First-principles data

Crystal; System; Theory; Remark; Isotropic ¹³⁹La hyperfine coupling a [MHz]; Axial ¹³⁹La hyperfine coupling b (A∥ = a + 2b) [MHz]
A-La2O3; vacancy–Zr defect pair (Va_O–Zr_La), charge -2, spin 3/2, on the O site with 4 La at a mean 2.39 Å, about C3v symmetry, nucleus: La with 7 O at 2.39 to 2.79 Å, 3.87 Å from the atom with the most spin, mean of 3 alike; PBEsol on HSE06 geometries; "hardly checked against measurements for such a metal; the orbital term is left out, and may be large; the isotropic part lacks core polarization"; 3.63; 0.75